short-circuited ZrN(111)/HfO2(001)/ZrN(111) capacitor with a polar Pca2_1 film and Zr-terminated electrodes, 8 cation monolayers, rocksalt ZrN epitaxially strained to the ferroelectric, atomically sharp interfaces, monodomain, P referenced to the Fm-3m fluorite phase
functional: r²SCAN+rVV10
remark: not checked against measurements; the electrode is strained by up to 6.9%
E⊥ in the film (normal to the film plane, negative if opposing P): -3.1 MV/cm

coherent epitaxial Zn layer on clean MgO(100), 2 atomic layers
functional: r²SCAN+rVV10
workfunction: 4.37 eV
min. distance, first deposited layer to substrate oxygen atoms: 2.35 angstrom
Bader charge q per atom, first atomic layer: -0.03 e
size of the outermost atomic layer's Hirshfeld spin moment, per atom: 0.00 μ_B

cubic Ag (Fm-3m), unsupported 0.95-nm-thick nanosheet with (111) faces, made, 4-layer slab
functional: PBEsol on rescaled r²SCAN geometries
remark: not checked against measurements
E − E_bulk per atom at 0 K: 0.222 eV per atom
excess energy per unit nominal surface area at 0 K: 1.00 J/m²

extra O atom at an interstitial site near the SiO2/Si3N4 interface, distance to interface 1 = 3.2 Å, in a-Si3N4, CN(Si) = 2 at q = 0, CN(Si) = 2 at q = -2
functional: HSE06
remark: one site in one model
net spin polarization N↑ − N↓ in charge state 0: 0.00 μ_B
shortest bond distance from the O atom, to a neighbouring Si, charge state 0: 1.604 angstrom
IAO charge of the O atom, charge state 0: -0.90 e

monoclinic Ga2O3, N atom occupying an O lattice site complexed with a N atom occupying an O lattice site, charge +1, spin 1/2, on the O site with 3 Ga at a mean 1.87 Å and the O site with 3 Ga at a mean 1.87 Å, about C2h symmetry, nucleus: Ga with 6 O at 1.93 to 2.08 Å, 3.74 Å from the atom with the most spin, mean of 4 alike
functional: DD-PBE0 on HSE06 geometries
remark: this charge is never the stable one; the isotropic part lacks core polarization
⁶⁹Ga isotropic hyperfine coupling: -4.27 MHz
axial hyperfine coupling constant b of ⁶⁹Ga (with A∥ = a + 2b): 0.38 MHz

polar o-ZrO2 with 25% of the cations replaced by Ce, zero external stress, one Zr24Ce8O64 SQS supercell, one domain, index 1 for the long axis and 3 for the polar axis, pointing along P relative to fluorite
functional: r²SCAN+rVV10
remark: not checked against measurements; the polar phase is strongly distorted
C11: 312 GPa
C22: 387 GPa
C33: 389 GPa
C23: 148 GPa
C13: 122 GPa
C12: 135 GPa

gas-phase reaction MoOCl4 + Si(OOH)(OSiH3)3 → MoO(OOSi(OSiH3)3)Cl3 + HCl, second reactant: a molecular model of a hydroperoxide; surface modeled: silica
functional: PBE0-D3(BJ)//ωB97X-D3(BJ)
remark: not checked against measurements
enthalpy of activation at 298 K (singlet pathway, from separated reactants): 3.5 kJ mol⁻¹

gas-phase dissociation ZnH(NHtBu)⁻ → ZnH + NHtBu⁻
functional: ωB97M-V//ωB97X-D3(BJ)
remark: not checked against measurements; the ion is at best metastable
reaction energy for dissociation at 0 K: 2.30 eV

gas-phase insertion pathway from BCl3 + SiCl2 to BCl2SiCl3
functional: ωB97X-D3(BJ)
B–Cl distance in the product (broken bond): 3.29 angstrom
product Mayer bond order for the broken boron–chlorine bond: 0.03
r(B–Si) for the bond formed in the product: 2.01 angstrom
MBO of the newly formed B–Si bond in the product: 0.90
r(Si–Cl) for the bond formed in the product: 2.03 angstrom
MBO of the newly formed Si–Cl bond in the product: 1.21

a-TiO2 slab with 4.1 surface OH per nm², reaction Hf(NMe2)4 → Hf(NMe2)3* + NMe2* (Hf(NMe2)4 = tetrakis(dimethylamido)hafnium), 1.46 nm² of surface per supercell
functional: HSE06-D3(BJ)//r²SCAN+rVV10
remark: r2SCAN+rVV10 missed its lab check on barriers; one patch of a glass that a learned potential made
activation barrier from the adsorbed state: 1.01 eV
transition-state energy relative to the separated reactants: -1.48 eV

zinc blende InSb (F-43m), F atom occupying a Sb lattice site
functional: r²SCAN+rVV10
fluorine Bader net charge at a total defect charge of +2: -0.80 e
fluorine Bader net charge at a total defect charge of 0: -0.83 e

bixbyite In2O3 (Ia-3), Cl at an interstitial site, ground-state configuration along the migration path
functional: PBEsol
remark: a rival form or path lies close; not checked against measurements
trace of the relaxation volume tensor for q = +1, EF at the VBM: 20.5 Å3
defect relaxation volume in charge state +1 at EF = E_CBM: 25.8 Å3

F-decorated O vacancy near the interface of amorphous HfO2 on amorphous InGa3Zn2O8, 1.4 angstroms inside the InGa3Zn2O8 (amorphous) from interface 1
functional: r2SCAN
remark: one site in one model; includes a wider rearrangement of the stack; not checked against measurements
binding energy of F relative to a free F atom (positive if bound), charge state +1 before and after binding: 5.51 eV

gas-phase dissociation SnH3(NHMe) → SnH3 + NHMe
functional: PBE0-D3(BJ)//ωB97X-D3(BJ)
remark: not checked against measurements
D_0: 2.67 eV

zinc blende Ge0.5Si0.5 (F-43m), Li atom occupying a Ge lattice site, Δμi = 0 for all elements, relative to the elemental phases
functional: r²SCAN with HSE06 band edges
remark: not converged with the cell's size; not checked against measurements
ΔHf (EF = E_VBM + Eg/2): 2.97 eV
stable charge state q at midgap EF: -1 e

amorphous In-Ga oxide (In:Ga = 1:1), O atom (bonded to 1 In and 2 Ga; 2.07 Å from the defect) at interstitial H (charge -1; as a hydroxyl; nearest metals In at 2.6 Å, In at 2.7 Å, Ga at 2.8 Å, In at 2.8 Å and In at 3.0 Å)
functional: r2SCAN
remark: such values missed their lab check; a learned potential made the glass; the structure isn't a minimum in HSE06; metals trap two of the electrons, and in HSE06 such forms are almost never as stable as charge +1; includes a lasting rearrangement of the glass
¹⁷O quadrupolar coupling constant C_Q: 4.96 MHz
asymmetry parameter of the nuclear quadrupole interaction: 0.60